Simulation summary

Within r2SCAN+rVV10, SF6 adsorbate on a clean RuAl(110) substrate (adsorbed as the whole molecule, 1.00 per square nanometre) (remark: at best metastable, as a reacted form is lower in r2SCAN+rVV10) is found to have a shortest nonbonded F···Ru distance between adsorbate F and surface Ru of 3.02 Å and a largest change in sulfur-fluorine bond length on adsorption of 0.010 Å.